Calculated properties

Calculations on Sc3Pt4Al (space group P4/mmm) with r2SCAN meta-GGA yield an abs. cross section per particle volume (small sphere in water, 400–700 nm) of 31 μm²/μm³ and an abs. cross section per particle volume (small sphere in water, 700–1350 nm) of 4.8 μm²/μm³.